(101) surface of α-cristobalite SiO2 with 4.9 Q³ silanols per nm², reaction O-Sn(NMe2)(OH)2* + H2O → O-Sn(OH)3* + HNMe2 (co-reactant's ligand exchange; following O-H* + Sn(NMe2)4 → O-Sn(NMe2)3* + HNMe2 and then O-Sn(NMe2)3* + H2O → O-Sn(NMe2)2(OH)* + HNMe2 and then O-Sn(NMe2)2(OH)* + H2O → O-Sn(NMe2)(OH)2* + HNMe2; the grafted Sn is bonded to one O of the surface), 1.63 nm² supercell; transition-state theory on RPBE//r2SCAN+rVV10 (remark: r2SCAN+rVV10 missed its lab check on barriers); log10 of the rate of crossing the barrier in s⁻¹ (from the gas at 1 Torr, per free site, 200 °C) 1.7; log10 of the rate of crossing the barrier in s⁻¹ (from the gas at 1 Torr, per free site, 300 °C) 1.8; log10 of the rate of crossing the barrier in s⁻¹ (from the gas at 1 Torr, per free site, 400 °C) 1.8